Na3CeCr2Se6 (#12) | DFT-r2SCAN | plasma frequency 0.44 eV | rms Fermi velocity 0.86 ×10⁵ m/s | resistivity times mean free path 358 ×10⁻¹⁶ Ω m² | lowest plasma frequency 0.34 eV | highest plasma frequency 0.48 eV | resistivity times mean free path along best axis 310 ×10⁻¹⁶ Ω m²